First-principles data

crystal	space group	system	theory	remark	result
Ti₃Au₅	P4/mmm	+0.75% shear strain between [001] and [100]	DFT-PBEsol	doubtful: the run may have ended in a false, metastable or unconverged electronic or spin state	net magnetic moment μ 0.00 Bohr magnetons per atom
Mo₃S₄Se₂	Cm	-	rev-vdW-DF2	-	atomic volume 18.6 Å3/atom
Y₂SSe₂	R3m	on the lattice of Bi2SSe2	SevenNet-l3i5+D3(BJ) (machine-learned potential)	-	polycrystalline shear modulus in the Voigt-Reuss-Hill approximation 13.77 GPa; VRH Young's modulus 35.91 GPa; C11 86.03 GPa; C12 26.10 GPa; C13 16.07 GPa; C33 28.90 GPa
CsNa2Bi	R3m	-	SevenNet-0 (machine-learned potential)	-	atomic volume 45.4 Å3/atom